DFT results

transition-state theory on r2SCAN+rVV10 gives a single Ir adatom at a B-type step on Ir(111) with W in every other edge site (remark: this method missed its lab check on barriers; the added element's arrangement is assumed) a downhill hop rate across the step edge, per path, 25 °C of 1e+07 s⁻¹, a downhill hop rate across the step edge, per path, 100 °C of 1.1e+08 s⁻¹, a downhill hop rate across the step edge, per path, 250 °C of 1.8e+09 s⁻¹ and a downhill hop rate across the step edge, per path, 400 °C of 8.3e+09 s⁻¹. transition-state theory on RPBE with r2SCAN+rVV10's prefactor predicts that a single Ag adatom at a close-packed step on the Cu(100) surface (remark: the same calculation in r2SCAN+rVV10 missed its lab check on barriers) has a downhill hop rate across the step edge, per path, 25 °C of 11000 s⁻¹, a downhill hop rate across the step edge, per path, 100 °C of 530000 s⁻¹, a downhill hop rate across the step edge, per path, 250 °C of 4.3e+07 s⁻¹ and a downhill hop rate across the step edge, per path, 400 °C of 5e+08 s⁻¹.